{"compound": "Ti migration along the hcp Ru (11-23)[1-100] symmetric tilt GB", "method": "DFT-PBEsol", "remark": "the same calculation in r2SCAN missed its lab check", "Ti–V pair migration energy along [1-100] (Ru sites) [eV]": 1.44, "Ti–V pair migration energy along [11-2-2] (Ru sites) [eV]": 1.76, "barrier to titanium migration by an interstitial or interstitialcy mechanism along [1-100] [eV]": 0.88}